double perovskite La₂MgGeO₆ by r²SCAN → field gradient Vzz (O) 4.77 ×10²¹ V/m², field gradient's asymmetry (O) 0.30, quadrupole coupling size (O) 2.95 MHz, highest NQR line (O) 0.870 MHz
CaV(CO3)2 [R-3] by r2SCAN+U → effective density of valence states at 300 K 1.5e+21 per cm³, distance to the next valence band of its spin 0.03 eV, distance to the valence top of the other spin 2.93 eV
Ag2 Al1 Pd1 Y4 [R-3m] by r²SCAN → mean Bader basin volume (Y) 16.9 Å³, mean Bader basin volume (Pd) 31.1 Å³, mean Bader basin volume (Ag) 28.8 Å³, mean Bader basin volume (Al) 29.3 Å³
CuAuBe4 [F-43m] by r²SCAN → colour CIELAB (L*) 72, colour CIELAB (a*) 3, colour CIELAB (b*) 9, colour CIELAB (C*) 10
Cs2 Nd1 Tb1 Te4 [P-3m1] by r2SCAN+rVV10 shifted to the HSE06 gap → refractive index at long wavelengths 2.48, electronic permittivity 6.14, refractive index at 589 nm 2.79, birefringence at long wavelengths 0.115, birefringence at 589 nm 0.224, onset of direct absorption at 1 per μm 2.63 eV
MgZnS2 [Pmn21] by HSE → computed band gap 3.90 eV
Au1 Pd8 [I4/mmm] by r²SCAN → shear modulus 46.7 GPa, Young's modulus 129 GPa, Poisson ratio 0.38, density 12.7 g/cm³, hydrostatic bulk modulus 180 GPa, universal anisotropy index 1.1
Ce1 Cs1 Mn1 Te3 [Cmcm] by r2SCAN+rVV10 → formation energy -1.33 eV per atom